Simulation summary

Task: estimate the PBEsol result for monoclinic Au₃GaY₄ in Cm.
Answer: mean distance from Ga to its 2 nearest neighbours 2.831 Å and mean distance from Au to its 2 nearest neighbours 2.919 Å

Q: What does r²SCAN give for monoclinic Fe₃GaBa₈Se₄ in Cm?
A: The mean distance from Ga to its 2 nearest neighbours is 2.607 Å and the mean distance from Fe to its 2 nearest neighbours is 2.442 Å.